DFT results

CaLa₂Au intermetallic (Cmcm), gold-197 Mössbauer spectra / r²SCAN / quadrupole splitting (QS) at the Au site: -1.52 mm/s / electric field gradient V_zz at Au: -13.6 ×10²¹ V/m² / η of the EFG at Au: 0.58
Mn₂Co₂IrPtGa₂ (P4̄m2), iridium-193 Mössbauer spectra / r²SCAN / quadrupole splitting (QS) at the Ir site: -0.13 mm/s / electric field gradient V_zz at Ir: -0.81 ×10²¹ V/m² / η of the EFG at Ir: 0.00
AgAu₂Zn₈ intermetallic (Immm), gold-197 Mössbauer spectra / r²SCAN / quadrupole splitting (QS) at the Au site: 0.62 mm/s / electric field gradient V_zz at Au: 5.77 ×10²¹ V/m² / η of the EFG at Au: 0.23
Ca₂MgIr₂ intermetallic (C2/c), iridium-193 Mössbauer spectra / r²SCAN / quadrupole splitting (QS) at the Ir site: -2.86 mm/s / electric field gradient V_zz at Ir: -17.0 ×10²¹ V/m² / η of the EFG at Ir: 0.74